DFT results

Crystal & Space group & System & Functional & Remark & Result \\
\hline
MgPt2Si & I4/mmm, no. 139 & at the lattice parameters of MgPt2Ga & AM05+SOC & - & calculated electronic band gap 0.00 eV \\
Ca4AlAs & P4/mmm & - & r²SCAN & - & heat of formation -0.63 eV per atom \\
Ta2Au2In & I4/mmm, no. 139 & - & PET-OMAD-S (machine-learned potential) & - & average volume per atom 18.2 Å³/atom \\
BiSbTe2S & P2/m, no. 10 & - & r2SCAN+D4 & doubtful: it includes the strain energy of another functional's geometry & heat of formation -0.28 eV per atom \\
PbSnSSe & P2/m, no. 10 & biaxial ε_∥ = -0.8%, (010) plane & MACE-MPA-0 (machine-learned potential) & - & wavenumber of the lowest-lying optical phonon at the Brillouin zone centre (negative if imaginary) -69.08 cm⁻¹ \\
MgYAlSn2 & P3m1, no. 156 & at the lattice parameters of MgYAlGe2 & PET-OMat-S (machine-learned potential) & without LO-TO splitting & top zone-centre optical mode 312 cm⁻¹ \\
In4P3Sb & Pmm2, no. 25 & - & LDA & - & Hill shear modulus 29.74 GPa; Hill-averaged Young's modulus 77.07 GPa; ν (Hill average) 0.296; Vickers hardness (empirical model) 4.491 GPa; speed of sound (longitudinal, polycrystalline) 4.425 km s⁻¹; transverse wave speed c_T in a polycrystalline solid 2.383 km s⁻¹ \\
half-Heusler TiIrAs & F-43m, no. 216 & +1% (001) biaxial strain, out-of-plane dimension fixed & PBE0 & - & calculated smallest valence-to-conduction band gap at the same k-point 2.044 eV \\